We ran r2SCAN on Hf5Ti3Ru2 [P1] and found that its volume is 18.5 Å3/atom. We ran r2SCAN on SnCoRuMn [F$\bar{4}$3m] and found that its volume is 14.3 Å3/atom.